* Co2Al2Si in P-3m1, indium substituting for aluminum (In(Al)), on 1 of 12 sublattice sites: SevenNet-l3i5 (machine-learned potential) energy of substitution 1.2 eV
* Cu2MnGeTe4 in Fmm2: r2SCAN average volume per atom 28 Å3/atom
* MgPt2Pd8 in P-1, neutral palladium vacancy (V(Pd)) (site 4 of 4), 33-atom supercell, referenced to the pure elements: HSE06 (remark: doubtful: it includes the strain energy of another functional's geometry) ΔEf 1.4 eV
* beta-ZrSi in Cmcm, cadmium substituting for zirconium (Cd(Zr)), Cd doping level: 12.5%: HSE06 D(E) averaged from about 0.4 eV below to about 0.4 eV above EF 0.314 states/eV per atom
* Hf2TiN2 in C2/m, (001) surface, 22.5 Å film: PET-OMat-S (machine-learned potential) γ_surf 2.0 J/m2
* Ca4ZnAl in P4/mmm, neutral aluminum-on-zinc antisite defect (Al(Zn)), 24-atom supercell: r2SCAN D(E) averaged from about 0.4 eV below to about 0.4 eV above EF 0.655 states/eV per atom
* Al2SSe2 in Imm2, (110) surface, 10.8 Å film: HSE06 ⟨dNN⟩ 2.250 Å, height difference between the highest and lowest nuclei in the film 9.885 Å, minimum interatomic distance 2.147 Å
* ScBi3Se6 in P21/m: PET-OMAD-S (machine-learned potential) formation energy -0.7 eV per atom
* Mg3Pt7, (100) film, about 14 Å thick ({110} on the underlying cubic axes): r2SCAN electron work function 4.1 eV
* Sr2CuCrO3S in P4/nmm: EV93 largest atomic spin magnetic moment 2.743 μB
* cubic perovskite SrTiO3, germanium substituting for titanium (Ge(Ti)), on 1 of 8 sublattice sites: r2SCAN lattice constant a 3.894 Å, average distance from the impurity site to the 6 nearest atoms 1.911 Å, relative change in volume per atom -0.995 %
* Li7TaO6 in R3, Pt substituting for Li (site 1 of 3), 1 in 28: r²SCAN+rVV10 energy of substitution 6.5 eV
* ordered ZnS0.75Te0.125Se0.125 in Pm: N12 (remark: doubtful: it includes the strain energy of another functional's geometry) formation energy -0.7 eV per atom
* AuAg3 in C2/m: PET-OMat-S (machine-learned potential) formation energy 0.0 eV per atom
* Mn5ZnGa4(101) in P4/mmm, 7.9 Å thick film: LDA electron work function 4.3 eV
* Ca2Rh3Pt in R-3m, nickel substituting for rhodium (Ni(Rh)), on 1 of 12 sublattice sites: r2SCAN energy of substitution 0.2 eV
* Pd5SnTe2 in I4/mmm: HSE06+D3(BJ) D(E) averaged from about 0.2 eV below to about 0.2 eV above EF 0.300 states/eV per atom
* MgZr3N4(100) in I4/mmm, 4.5 Å thick film: r2SCAN ⟨dNN⟩ 2.171 Å, height difference between the highest and lowest nuclei in the film 2.428 Å, minimum interatomic distance 2.088 Å
* La2ScAlO6 in R3, neutral aluminum-on-lanthanum antisite defect (Al(La)) (site 2 of 2), 30-atom supercell: PBEsol computed largest gap near EF 3.866 eV, computed HOMO-LUMO gap 3.866 eV
* MgLa2SnO6(11-20) in R-3, 11.4 Å thick film: MVS electron affinity χ 2.6 eV
* ordered Sn0.5Ge0.25Si0.25 in P63mc: r2SCAN D(E) averaged from about 0.4 eV below to about 0.4 eV above EF 0.195 states/eV per atom
* RbYbO2 in R-3m, sulfur substituting for oxygen (S(O)), on 1 of 14 sublattice sites: r2SCAN (remark: doubtful) energy of substitution 2.3 eV
* TaMo2CN2(11-20) in P-6m2, 7.2 Å thick film: r2SCAN electron work function 4.5 eV
* ordered Cd0.625Zn0.375Se0.25Te0.75 in R3m, neutral zinc vacancy (V(Zn)) (next to 3 Se and 1 Te), 48-atom supercell, referenced to the pure elements: PET-OMat-S (machine-learned potential) ΔEf 1.9 eV